Simulation summary

formula & symmetry & system & method & remark & top zone-centre optical mode [1/cm] \\
\hline
Sc4TiO8 & C2/m & +1.5% biaxial strain in the (010) plane & r²SCAN & without LO-TO splitting & 703 \\
LaCuAl2Ga & I4mm & under biaxial strain of +1.5% in the (001) plane & HSE06 & without LO-TO splitting & 280 \\